First-principles data

| Crystal | Case | Method | Remark | Result |
|---|---|---|---|---|
| the gas-phase reaction Hf(MeCp)2(CH3)2 + cyclo[NHSiH2NHSiH2] → Hf(cyclo[NSiH2NHSiH2])(MeCp)(CH3)2 + MeCpH | second reactant: a molecular model of a silazane ring of two Si; surface modeled: silicon nitride; MeCpH: 1-methylcyclopentadiene | transition-state theory with Eckart tunneling on PW6B95-D3(BJ)//ωB97X-D3(BJ) | not checked against measurements; a structure keeps a stray imaginary mode | decadic logarithm of the reaction rate constant in cm³ per molecule per second at 100 °C in the high-pressure limit -32.5; decadic logarithm of the reaction rate constant in cm³ per molecule per second at 200 °C in the high-pressure limit -29.0; decadic logarithm of the reaction rate constant in cm³ per molecule per second at 300 °C in the high-pressure limit -26.7; decadic logarithm of the reaction rate constant in cm³ per molecule per second at 400 °C in the high-pressure limit -25.0 |
| Al3Sc(111) slab with one Pd atom substituted at the Sc site 2.6 Å below its Al/Sc-terminated surface | - | rev-vdW-DF2 | - | perpendicular height of palladium measured from the outermost atoms of the clean surface -2.82 Å; Δr(Pd) relative to the lattice site 0.40 Å; Pd–Al nearest-neighbour distance 2.61 Å; q_Bader(Pd) -1.71 e; largest host-lattice atomic displacement u_max 0.17 Å |